First-principles data

Q: What does r2SCAN give for a random solid solution of Al3CoC3 (space group R-3m)?
A: The ⟨dNN(Al–C)⟩ is 2.05 Å and the ⟨dNN(Co–C)⟩ is 2.02 Å.

Task: estimate the HSE06 result for a nearest-neighbor F_{O}–Sc_{Mg} pair in rock-salt MgO (remark: shallow levels aren't counted).
Answer: upper limit of the stable charge-state range 2 e and lowest stable charge state q_min 0 e

Task: estimate the r2SCAN result for the α-Tb2Si2O7 (010) surface (terminated by O (out of 3 O), with O, 2 O (out of 3 O) and Si beneath, from the bulk band edges) (remark: 4f levels left out).
Answer: VBM depth below vacuum 7.6 eV

Task: estimate the r²SCAN+rVV10 with HSE06 band edges result for H_{i} in chalcopyrite Ga2SbAs.
Answer: ε(+1/−1) − Ev 0.50 eV and Ec − ε(+1/−1) 0.57 eV

Task: estimate the r2SCAN result for a nearest-neighbor N_{O}–Li_{i} pair in α-quartz SiO2 (remark: the host may rearrange around N_O–Li_i(-2); some electrons of N_O–Li_i(-2) may be the host's own; the host may rearrange around Li_i(-1)).
Answer: pairing energy for N_{O}⁻¹ + Li_{i}⁻¹ -> (N_{O}-Li_{i})⁻² (positive = bound) -0.13 eV

Task: estimate the HSE06 result for Si on S's site in Ac3Si2S8I (space group C2/c) (site 8f at 0.22 0.43 0.41) (remark: further charges may be stable).
Answer: ε(+4/+2) − Ev 1.14 eV, Ec − ε(+4/+2) 2.86 eV, ε(+2/+1) − Ev 1.40 eV, Ec − ε(+2/+1) 2.60 eV, ε(+1/0) − Ev 1.51 eV and Ec − ε(+1/0) 2.50 eV

Q: What does r²SCAN+rVV10 give for trigonal RhPBr2 (space group P3m1)?
A: The mean atomic volume is 22 Å³/atom.

Q: What does r²SCAN with HSE06 band edges give for La_{Sr} in monoclinic Ba2SrWO6 (space group C2/m) (in the growth regime where the defect forms most readily) (remark: further charges may be stable)?
A: The defect formation energy at mid-gap is -1.55 eV.

Q: What does r²SCAN+rVV10 with HSE06 band edges give for Li on Cd's site in Rb2CdCl4 (space group I4/mmm) (in the growth that favours it most) (remark: further charges may be stable)?
A: The defect formation energy at the valence band maximum (q = +1) is 1.65 eV, the defect formation energy at the valence band maximum (q = 0) is 0.74 eV and the defect formation energy at the valence band maximum (q = -1) is 2.46 eV.

Q: What does HSE06 give for the orthorhombic Sr2Bi2O7 (001) surface (space group Imma) (terminated by a half layer of O, with a half layer of Sr2Bi2, a half layer of O and O beneath, from the bulk band edges)?
A: The VBM depth below vacuum is 7.2 eV.

Q: What does r²SCAN with HSE06 band edges give for O_{F} in tetragonal ZnF2 (remark: further charges may be stable)?
A: The number of unpaired electrons in the 0 charge state is 1 and the number of unpaired electrons in the -1 charge state is 0.00.

Task: estimate the r2SCAN result for a nearest-neighbor Ca_{Al}–Ge_{Al} pair in wurtzite AlN (space group P63mc).
Answer: E_rel (lowest found at r = 4.37 Å, q = 0, zero at the nearest pair) 0.19 eV